DFT results

formula & symmetry & method & result \\
\hline
Ba2PdSn3 & Fmmm & r²SCAN & V$_{zz}$(Pd) 8.10 ×10²¹ V/m²; EFG asymmetry (Pd) 0.06; magnitude of e²qQ/h at the Pd site 129 MHz; highest-frequency Pd NQR line 38.8 MHz \\
triclinic MnNi$_6$Ir$_2$ & P$\bar{1}$ & r²SCAN & worst-axis ρ$_{0λ}$ 14.9 ×10⁻¹⁶ Ω m²; transport spin polarisation 34 % \\